rhombohedral CrFe3 (space group R-3m) / MACE-MPA-0 (machine-learned potential) / shear modulus (Hill average) 83.20 GPa / Young's modulus (Hill average) 213.3 GPa / elastic constant C11 300.7 GPa / elastic constant C12 105.1 GPa / elastic constant C13 84.33 GPa / elastic constant C33 320.0 GPa
rhombohedral InGa6P5As2 (space group R3m) / MACE-MPA-0 (machine-learned potential) / shear modulus (Hill average) 36.52 GPa / Young's modulus (Hill average) 93.84 GPa / elastic constant C11 126.2 GPa / elastic constant C12 47.47 GPa / elastic constant C13 42.25 GPa / elastic constant C33 137.5 GPa
Y2FePt3Si4 (space group P-4m2) / SevenNet-l3i5 (machine-learned potential) / shear modulus (Hill average) 41.49 GPa / Young's modulus (Hill average) 114.2 GPa / elastic constant C11 200.3 GPa / elastic constant C12 108.5 GPa / elastic constant C13 140.7 GPa / elastic constant C33 215.5 GPa
tetragonal Nb2IrGe2 (space group P4/mbm) / MACE-MPA-0 (machine-learned potential) / shear modulus (Hill average) 68.03 GPa / Young's modulus (Hill average) 181.6 GPa / elastic constant C11 280.1 GPa / elastic constant C12 170.9 GPa / elastic constant C13 154.3 GPa / elastic constant C33 186.8 GPa
monoclinic Cr2NbVO8 (space group P2/m) / MACE-MPA-0 (machine-learned potential) / shear modulus (Hill average) 93.09 GPa / Young's modulus (Hill average) 242.6 GPa / Poisson's ratio (Hill average) 0.303 / longitudinal speed of sound in a polycrystal 8.276 km/s / transverse speed of sound in a polycrystal 4.397 km/s / elastic Debye temperature 661.8 K
orthorhombic LaY2RhPd2Si3 (space group Amm2) / MACE-MPA-0 (machine-learned potential) / shear modulus (Hill average) 40.44 GPa / Young's modulus (Hill average) 106.6 GPa / Poisson's ratio (Hill average) 0.318 / longitudinal speed of sound in a polycrystal 4.725 km/s / transverse speed of sound in a polycrystal 2.443 km/s / elastic Debye temperature 302.4 K
rhombohedral In5Ga2Sb7 (space group R3m) / r²SCAN / shear modulus (Hill average) 23.44 GPa / Young's modulus (Hill average) 59.94 GPa / elastic constant C11 79.56 GPa / elastic constant C12 29.68 GPa / elastic constant C13 25.42 GPa / elastic constant C33 86.02 GPa
TiCo4Al3 (space group I4/mmm) / SevenNet-l3i5 (machine-learned potential) / shear modulus (Hill average) 67.43 GPa / Young's modulus (Hill average) 178.0 GPa / elastic constant C11 261.9 GPa / elastic constant C12 84.44 GPa / elastic constant C13 140.3 GPa / elastic constant C33 229.1 GPa
tetragonal V5CuCo4 (space group P4/mmm) / PET-OMat-S (machine-learned potential) / shear modulus (Hill average) 68.00 GPa / Young's modulus (Hill average) 182.5 GPa / elastic constant C11 328.8 GPa / elastic constant C12 105.4 GPa / elastic constant C13 144.6 GPa / elastic constant C33 287.7 GPa
orthorhombic Sr2CuAuIn4 (space group Amm2) / MACE-MPA-0 (machine-learned potential) / shear modulus (Hill average) 17.98 GPa / Young's modulus (Hill average) 46.90 GPa / Poisson's ratio (Hill average) 0.304 / longitudinal speed of sound in a polycrystal 2.973 km/s / transverse speed of sound in a polycrystal 1.578 km/s / elastic Debye temperature 177.9 K
tetragonal FeIr4Al3 (space group P4/mmm) / MACE-MPA-0 (machine-learned potential) / shear modulus (Hill average) 96.08 GPa / Young's modulus (Hill average) 256.8 GPa / elastic constant C11 412.8 GPa / elastic constant C12 149.0 GPa / elastic constant C13 226.3 GPa / elastic constant C33 324.4 GPa
orthorhombic CaIrCoSi2 (space group F222), ordered F222 structure / MACE-MPA-0 (machine-learned potential) / shear modulus (Hill average) 62.35 GPa / Young's modulus (Hill average) 158.2 GPa / highest zone-centre vibration of the computed cell 369.4 cm⁻¹ / energy relative to the I-4m2 order 4.322 meV/atom / Poisson's ratio (Hill average) 0.269 / longitudinal speed of sound in a polycrystal 5.233 km/s
cubic Cr3In (space group Pm-3n) / SevenNet-0 (machine-learned potential) (remark: doubtful: the cell is unstable against strain in DFT) / shear modulus (Hill average) 36.42 GPa / Young's modulus (Hill average) 102.5 GPa / elastic constant C11 244.0 GPa / elastic constant C12 152.6 GPa / elastic constant C44 31.27 GPa / Poisson's ratio (Hill average) 0.407
SnWS4 (space group Pmma) / PET-OMat-S (machine-learned potential) / shear modulus (Hill average) 15.43 GPa / Young's modulus (Hill average) 40.91 GPa / Poisson's ratio (Hill average) 0.325 / longitudinal speed of sound in a polycrystal 3.294 km/s / transverse speed of sound in a polycrystal 1.676 km/s / elastic Debye temperature 200.5 K
hexagonal LiSr2AgP2 (space group P-6m2), using the LiBa2AgP2 cell parameters / GGA-PBEsol / shear modulus (Hill average) 26.93 GPa / Young's modulus (Hill average) 63.38 GPa / elastic constant C11 86.27 GPa / elastic constant C12 23.88 GPa / elastic constant C13 7.14 GPa
rhombohedral In6AlAs6P (space group R3m) / SevenNet-l3i5 (machine-learned potential) / shear modulus (Hill average) 23.36 GPa / Young's modulus (Hill average) 60.95 GPa / elastic constant C11 86.04 GPa / elastic constant C12 36.09 GPa / elastic constant C13 32.67 GPa / elastic constant C33 92.47 GPa
orthorhombic Sm2YMn4Sn4 (space group Immm) / PET-OMat-S (machine-learned potential) / shear modulus (Hill average) 33.61 GPa / Young's modulus (Hill average) 85.01 GPa / Poisson's ratio (Hill average) 0.265 / longitudinal speed of sound in a polycrystal 3.801 km/s / transverse speed of sound in a polycrystal 2.151 km/s / elastic Debye temperature 252.2 K
tetragonal C4H12Br2CuN20 (space group P4nc), using the C4H12Cl2CuN20 cell parameters / rVV10 / shear modulus (Hill average) 9.62 GPa / Young's modulus (Hill average) 26.12 GPa / elastic constant C11 43.60 GPa / elastic constant C12 33.18 GPa / elastic constant C13 20.16 GPa / elastic constant C33 42.60 GPa
cubic Cr6AlP (space group Pm-3) / SevenNet-l3i5 (machine-learned potential) / shear modulus (Hill average) 69.95 GPa / Young's modulus (Hill average) 193.4 GPa / elastic constant C11 378.4 GPa / elastic constant C12 221.3 GPa / elastic constant C44 64.76 GPa / Poisson's ratio (Hill average) 0.382
trigonal ZnHg5S2Te4 (space group P3m1) / Stillinger-Weber (force field) / shear modulus (Hill average) 16.51 GPa / Young's modulus (Hill average) 44.59 GPa / elastic constant C11 72.39 GPa / elastic constant C12 38.72 GPa / elastic constant C13 36.55 GPa / elastic constant C33 78.03 GPa
Ba2SnAsBi (space group Cmc21) / MACE-MPA-0 (machine-learned potential) / shear modulus (Hill average) 13.04 GPa / Young's modulus (Hill average) 34.21 GPa / Poisson's ratio (Hill average) 0.312 / longitudinal speed of sound in a polycrystal 2.843 km/s / transverse speed of sound in a polycrystal 1.485 km/s / elastic Debye temperature 147.1 K
Cu2AlInO4 (space group R-3m), on the lattice of Cu2InGaO4 / GGA-PBEsol / shear modulus (Hill average) 46.82 GPa / Young's modulus (Hill average) 125.2 GPa / elastic constant C11 167.9 GPa / elastic constant C12 73.34 GPa / elastic constant C13 92.25 GPa
tetragonal Zr2FeIr2CoGa2 (space group P-4m2) / MACE-MPA-0 (machine-learned potential) / shear modulus (Hill average) 57.67 GPa / Young's modulus (Hill average) 156.3 GPa / elastic constant C11 280.7 GPa / elastic constant C12 98.28 GPa / elastic constant C13 161.3 GPa / elastic constant C33 214.8 GPa
hexagonal NiAg3 (space group P63/mmc) / SevenNet-l3i5 (machine-learned potential) / shear modulus (Hill average) 40.36 GPa / Young's modulus (Hill average) 109.2 GPa / elastic constant C11 180.0 GPa / elastic constant C12 105.5 GPa / elastic constant C13 82.74 GPa / elastic constant C33 212.3 GPa
hexagonal Ba3Mn2O3S4 (space group P63) / CHGNet 0.3.0 (machine-learned potential) / shear modulus (Hill average) 11.23 GPa / Young's modulus (Hill average) 30.74 GPa / elastic constant C11 58.27 GPa / elastic constant C12 36.96 GPa / elastic constant C13 31.35 GPa / elastic constant C33 43.42 GPa
orthorhombic MgMnRu4Ga2 (space group Immm) / PET-OMat-S (machine-learned potential) / shear modulus (Hill average) 84.16 GPa / Young's modulus (Hill average) 218.1 GPa / highest zone-centre vibration of the computed cell 341.0 cm⁻¹ / energy relative to the P4/mmm order with 100% unlike pairs 2.806 meV/atom / Poisson's ratio (Hill average) 0.296 / longitudinal speed of sound in a polycrystal 5.599 km/s
RuPdAs (space group F-43m) / PET-OMat-S (machine-learned potential) / shear modulus (Hill average) 72.83 GPa / Young's modulus (Hill average) 191.7 GPa / elastic constant C11 313.9 GPa / elastic constant C12 103.0 GPa / elastic constant C44 56.65 GPa / Poisson's ratio (Hill average) 0.316
cubic LiInSi (space group F-43m) / MACE-MPA-0 (machine-learned potential) / shear modulus (Hill average) 27.15 GPa / Young's modulus (Hill average) 69.33 GPa / elastic constant C11 84.27 GPa / elastic constant C12 35.44 GPa / elastic constant C44 29.15 GPa / Poisson's ratio (Hill average) 0.277
tetragonal AgCu2BiSe4 (space group I-42m) / SevenNet-l3i5 (machine-learned potential) / shear modulus (Hill average) 9.28 GPa / Young's modulus (Hill average) 26.31 GPa / elastic constant C11 59.16 GPa / elastic constant C12 48.65 GPa / elastic constant C13 49.11 GPa / elastic constant C33 68.14 GPa
α-AgGaO2 (space group R-3m) / r²SCAN / shear modulus (Hill average) 48.56 GPa / Young's modulus (Hill average) 132.3 GPa / elastic constant C11 259.1 GPa / elastic constant C12 94.67 GPa / elastic constant C13 79.76 GPa
rhombohedral RbHg4P3 (space group R-3m) / MACE-MPA-0 (machine-learned potential) / shear modulus (Hill average) 12.85 GPa / Young's modulus (Hill average) 34.12 GPa / elastic constant C11 71.08 GPa / elastic constant C12 35.82 GPa / elastic constant C13 20.06 GPa / elastic constant C33 33.76 GPa
orthorhombic Ga5Al3PSb7 (space group Pmm2) / PET-OMAD-S (machine-learned potential) / shear modulus (Hill average) 27.87 GPa / Young's modulus (Hill average) 70.95 GPa / Poisson's ratio (Hill average) 0.273 / Vickers hardness (empirical estimate) 4.208 GPa / longitudinal speed of sound in a polycrystal 4.246 km/s / transverse speed of sound in a polycrystal 2.372 km/s